unterminated wurtzite-phase ZnO(10-10), recoil ejection of O from the surface, kick along the outward normal to the O atom, which has 4 O-Zn bonds to the surface and lies 0.99 Å below the highest atom, 1.34 nm² cell at 0 K / r²SCAN molecular dynamics (remark: not checked against measurements) / recoil energy at the ejection threshold: 7.81 eV / ratio of the threshold recoil energy T_th to the fixed-atom removal energy E_rem: 1.13
(100) surface of molybdenum, initially bare, with 5.1 fluorine atoms added per square nanometer, recoil ejection of F from the surface, kick along the outward normal to the F atom, which has 2 F-Mo bonds to the surface and is outermost, 0.79 nm² cell at 0 K / r²SCAN molecular dynamics (remark: this method missed its lab check on differences between elements' cohesive energies; the fragment may still share charge with the slab where its flight was stopped; r2SCAN probably overstates the slab's magnetism) / recoil energy at the ejection threshold: 5.83 eV / ratio of the threshold recoil energy T_th to the fixed-atom removal energy E_rem: 1.02
reconstructed OH-terminated a-Al2O3 surface, recoil ejection of H2O from the surface, kick along the outward normal to the group H2O as a whole, which has 1 O-Al bond to the surface and whose O lies 1.98 Å below the highest atom, 1.11 nm² cell at 0 K / r²SCAN molecular dynamics (remark: not checked against measurements; may be off, as the trajectory didn't conserve energy well; a learned potential made the glass; the threshold for a recoil of one of its atoms alone could be quite different) / recoil energy at the ejection threshold: 1.92 eV / ratio of the threshold recoil energy T_th to the fixed-atom removal energy E_rem: 1.03
(111) surface of aluminum, initially bare, with 3.6 chlorine atoms added per square nanometer, recoil ejection of AlCl from the surface, kick along the outward normal to the group fragment of 1 Al and 1 Cl as a whole with ligands that it shared with its neighbours, which has 8 Al-Al and 1 Cl-Al bonds to the surface and whose Al lies 3.55 Å below the highest atom, 0.83 nm² cell at 0 K / r²SCAN molecular dynamics (remark: this method missed its lab check on differences between elements' cohesive energies; the threshold for a recoil of one of its atoms alone could be quite different) / recoil energy at the ejection threshold: 3.80 eV / ratio of the threshold recoil energy T_th to the fixed-atom removal energy E_rem: 1.05
hydroxylated MgO(111), with 13.1 bridging OH per nm², recoil ejection of Mg from the surface, kick along the outward normal to the Mg atom, which has 6 Mg-O bonds to the surface and lies 2.02 Å below the highest atom, 0.91 nm² cell at 0 K / r²SCAN molecular dynamics (remark: not checked against measurements; it probably comes clear as an ion, and the cost of making it neutral is counted; it probably has to squeeze past another atom) / recoil energy at the ejection threshold: 21.5 eV / ratio of the threshold recoil energy T_th to the fixed-atom removal energy E_rem: 1.77
monoclinic HfO2(001), aminated, with areal densities of 3.8 nm⁻² bridging NH2 and 3.8 nm⁻² bridging OH, recoil ejection of O from the surface, kick along the outward normal to the O atom, which has 3 O-Hf bonds to the surface and lies 2.63 Å below the highest atom, 1.06 nm² cell at 0 K / r²SCAN molecular dynamics (remark: not checked against measurements) / recoil energy at the ejection threshold: 12.1 eV / ratio of the threshold recoil energy T_th to the fixed-atom removal energy E_rem: 1.22
bare In0.5Ga0.5As(110), recoil ejection of In from the surface, kick 25° from the outward normal at a random open azimuth to the In atom, which has 3 In-As bonds to the surface and lies 0.71 Å below the highest atom, 1.46 nm² cell at 0 K / r²SCAN molecular dynamics (remark: not checked against measurements; a weaker kick sends it skimming sideways, and might free it in the end) / recoil energy at the ejection threshold: 6.14 eV / ratio of the threshold recoil energy T_th to the fixed-atom removal energy E_rem: 1.15
initially bare Si(100), with buckled dimers (p(2×2)), then modified (added HBr: 3.4 per nm²), recoil ejection of H from the surface, kick along the outward normal to the H atom, which has 1 H-Si bond to the surface and lies 0.62 Å below the highest atom, 1.18 nm² cell at 0 K / r²SCAN molecular dynamics (remark: this method missed its lab check on differences between elements' cohesive energies) / recoil energy at the ejection threshold: 3.62 eV / ratio of the threshold recoil energy T_th to the fixed-atom removal energy E_rem: 1.03
monolayer MoS2 with F substituting for S at 8.6 per nm², recoil ejection of MoF from the surface, kick along the outward normal to the group MoF as a whole with ligands that it shared with its neighbours, which has 3 Mo-S, 2 Mo-F and 2 F-Mo bonds to the surface and whose Mo lies 1.90 Å below the highest atom, 1.40 nm² cell at 0 K / r²SCAN molecular dynamics (remark: not checked against measurements; it probably has to squeeze past another atom; the threshold for a recoil of one of its atoms alone could be quite different) / recoil energy threshold for removal of Mo as MoF2: 10.5 eV